Calculated properties

When the reaction O-Mn(iPr-amd)* + N2H4 → O-Mn(NHNH2)* + HiPr-amd (co-reactant's ligand exchange; following O-H* + Mn(iPr-amd)2 → O-Mn(iPr-amd)* + HiPr-amd; the grafted Mn is bonded to one O and one OH of the surface; iPr-amd = N,N'-diisopropylacetamidinato) on alpha-cristobalite SiO2 (101) surface, single silanol coverage 4.9 /nm² (1.63 nm² simulation cell) is calculated with rev-vdW-DF2//r2SCAN+rVV10 (remark: r2SCAN+rVV10 missed its lab check on barriers; a barrierless path may exist; a lower path may exist), the surface reaction barrier from the adsorbed reactant, E_act is 0.62 eV, the TS energy vs. separated reactants is -0.47 eV, the Eb,rev referenced to the adsorbed products is 0.13 eV and the overall activation energy, largest rise from any state to a later one, with desorption included is 1.77 eV.